* freestanding anatase (I41/amd) TiO2 (001) slab with 6 cation layers, cell: 2×2, cell area: 57 Å², NH3 uptake: 3 per face per cell: r2SCAN+rVV10 (remark: the same calculation in HSE06 missed its lab check; sensitive to the arrangement of H; the k-mesh can miss a band edge) ionisation energy from the bulk band edge (face with the higher vacuum level) 5.59 eV, ionisation energy from the bulk band edge (face with the lower vacuum level) 5.02 eV
* Al(CH2CHCH2)(CH3)* → Al(CH2CHCH2)* + CH3* on Al/Rh-terminated RhAl(110): harmonic transition-state theory on RPBE//rev-vdW-DF2 log10(kf/s⁻¹) at 200 °C 5.6, log10(kf/s⁻¹) at 300 °C 7.1, log10(kf/s⁻¹) at 400 °C 8.1, log10 of the reverse rate constant in s⁻¹ at 300 °C, per site at unit coverages 9.0
* CH/Ti5Si3(0001) with mixed Si/Ti termination: optB88-vdW//rev-vdW-DF2 (remark: the same calculation in rev-vdW-DF2 missed its lab check; the program warned about an electronic state) formation energy referenced to gas-phase CH4 and H2 0.31 eV
* AlN(0001) surface with 3/4 of the topmost Al atoms terminated by NH2 and the remaining 1/4 by NH3, F atom (in C5HF6O2, which has no bond to the surface; bonded to C; one of 6 alike) of reacted hexafluoroacetylacetone (enol) (split into C5HF6O2 (with no bond to the surface) and H (on N)), at a coverage of 1.00/nm²: r2SCAN ΔSCF on r2SCAN+rVV10 geometries (remark: not checked against measurements; the slab has an unscreened polarization field; other products may be lower) shift in fluorine 1s binding energy from that of fluorine bonded to carbon in Hhfac vapor at 1.34 Å from the neighboring heavy atom -2.66 eV, initial-state part of the F 1s shift (relative to F bonded to C in gaseous Hhfac, 1.34 Å from its heavy neighbour) -1.79 eV, final-state (screening) part of the F 1s shift (relative to F bonded to C in gaseous Hhfac, 1.34 Å from its heavy neighbour) -0.87 eV
* amorphous InGaZnO4 quenched at 270 K/ps, O atom (bonded to 3 Ga at 1.82 to 1.99 Å), defect-free, melt-quenched sample 6: r2SCAN with semicore states (remark: such values missed their lab check; a learned potential made the glass) nuclear quadrupole coupling constant C_Q of ¹⁷O 5.77 MHz
* clean Si(100)-p(2×2) with buckled dimers, surface Si atom (bonded to 3 Si, and to O of the adsorbate; 0.3 Å below the adsorbate-free surface's top heavy atom) beside intact adsorbed Co(CO)3(NO), at a coverage of 0.85/nm²: r2SCAN on r2SCAN+rVV10 geometries Q_Bader of Si (ground state) 0.76 e, Bader charge of Si with the core hole (hole charge included) -0.29 e
* zinc-blende GaAs (F-43m), Ti migration by the interstitial mechanism, path: the lowest for long-range travel, charge +2: HSE06 hybrid DFT (remark: the same calculation in r2SCAN missed its lab check) ΔVm (> 0 if the migration barrier rises under compression) 10.3 Å^3, strain derivative of the migration barrier for biaxial strain in the (001) plane (tensile positive), minimum over orientations -65 meV/%, rate of change of the diffusion barrier with equibiaxial tensile strain in the (001) plane, highest value over orientations -47 meV/%, lowest (signed) strain coefficient of the migration energy among orientations, under uniaxial tension along [110] -43 meV/%, largest (most positive) strain coefficient of the migration energy among orientations, under uniaxial tension along [110] -12 meV/%
* LaPdSn2 (Cmcm), r2SCAN structure, axes a < c < b: r2SCAN + SOC + Boltzmann transport with a constant mean free path (remark: the same calculation in r2SCAN missed its lab check; so anisotropic that a polycrystal's value can lie far from the mean) 1/(e·abs(mean RH)) at 295 K 2.06 ×10²² cm⁻³, μ_Hall/ℓ (T = 295 K, MFP ℓ in nm) 1.55 cm²/Vs
* shorted parallel-plate capacitor made of (0001)-oriented WZ Al0.75Sc0.25N and (111)-oriented, silicon-terminated CoSi2 electrodes, 8 cation planes thick, ordered alloy with zigzag chains of the rarer cation, fluorite-type CoSi2 strained to fit the film, abrupt single-domain model: LDA on r2SCAN+rVV10 geometries (remark: the same calculation in r2SCAN+rVV10 missed its lab check; an electrode reconstructed; includes any change in the interface's bonding) change in electron Schottky barrier height on polarization reversal (P away from minus toward the electrode) -0.41 eV
* distorted, bare (100) slab of cubic TaN, surface Ta atom (bonded to 5 N, and to Cl of the adsorbate; 0.5 Å below the adsorbate-free surface's top heavy atom) beside reacted SiMe3Cl (split into C3H9Si (on Ta) and Cl (on Ta)), at a coverage of 0.65/nm²: PBEsol ΔSCF on r2SCAN+rVV10 geometries (remark: its lab check passed, but had no case like this; the thin slab distorts; the surface is metastable, as it has a lower form; the slab is probably too thin, so it may be 0.4 eV off; other products may be lower) ΔBE(Ta 4f7/2) vs. the substrate peak -0.04 eV
* acac-release step SiHOC(CH3)(CHC(CH3)(O))* ⟶ acac* + SiH* at the Mo(321) surface, acac: acetylacetonate: optB88-vdW//rev-vdW-DF2 (remark: the same calculation in rev-vdW-DF2 missed its lab check; no saddle, as the path falls straight to the products; the top lies below the separated reactants or products) energy barrier of the proposed pathway from the adsorbed reactant -0.12 eV
* amorphous Si3N4 surface with 4.3 NH2 nm⁻² and 4.3 NH nm⁻², reaction N-H* + SiMe2(tBu)(NMe2) → N-SiMe2(tBu)* + HNMe2 (SiMe2(tBu)(NMe2) = (tert-butyl)(dimethylamino)dimethylsilane), supercell area 1.16 nm², p_gas = 10 Pa: transition-state theory on ωB97M-V//r2SCAN+rVV10 (remark: r2SCAN+rVV10 missed its lab check on sticking probabilities; its edge-sharing tetrahedra may be unusually reactive; one patch of a glass that a learned potential made; the slab has a lower form) Arrhenius activation energy of the surface reaction starting from the adsorbed state at 250 °C 1.63 eV, lg(k/s⁻¹) for the reaction starting from the adsorbed state, 250 °C -4.6, log kb (base 10, backward reaction, s⁻¹) at 250 °C -6.5, log10 of the reactive sticking coefficient at 250 °C -16.4
* conversion of adsorbed Cp to adsorbed CHCHCHCHCH on Rh(111): harmonic transition-state theory on r2SCAN+rVV10//rev-vdW-DF2 (remark: the same calculation in rev-vdW-DF2 missed its lab check on barriers; the slab's lower magnetic state isn't used) log10(kf/s⁻¹) at 200 °C 1.3, log10(kf/s⁻¹) at 300 °C 3.3, log10(kf/s⁻¹) at 400 °C 4.8, log10 of the reverse rate constant in s⁻¹ at 300 °C 5.5
* tetragonal perovskite TiPbO3, Cl_i defect: r2SCAN with HSE06 band edges (remark: a lower state may be missing; the guest may have taken a host atom's site; the host's gap is unsure; the carriers probably lie mostly on the host's atoms) (+/−) charge transition level above the VBM 1.03 eV, (+/−) charge transition level below the CBM 2.03 eV
* aminated m-HfO2(001) surface with bridging NH2 and bridging OH coverages of 3.8 and 3.8 nm⁻², respectively, O atom (in ClMoO2; bonded to Mo) of the adsorbed product of the step N-H* + MoO2Cl2 → N-MoO2Cl* + HCl, at a coverage of 0.95/nm²: HSE06 ΔSCF on r2SCAN+rVV10 geometries (remark: not checked against measurements; the surface is metastable, as it has a lower form; the product may have lower forms) O 1s binding energy shift relative to O bonded to Mo in gas-phase MoO2Cl2 -3.15 eV
* amorphous In-Ga-Zn oxide (In:Ga:Zn = 2:1:1), H atom (neighbours Zn at 1.80 Å (which has 4 O), Zn at 1.90 Å (4 O), In at 2.02 Å (5 O); nearest O at 2.21 and 2.33 Å) with the most spin in its sphere at interstitial H (charge 0; as H on metal; nearest metals Zn at 1.8 Å, Zn at 1.9 Å, In at 2.0 Å, Zn at 2.4 Å and Ga at 3.2 Å): HSE06 on r2SCAN geometries (remark: a learned potential made the glass; this form is never the stable one in HSE06) A_iso(¹H) 877 MHz, smallest-magnitude principal value of the ¹H hyperfine tensor 874 MHz, principal hyperfine parameter Aii of ¹H (second largest in magnitude) 875 MHz, ¹H hyperfine interaction along the principal axis of strongest coupling 881 MHz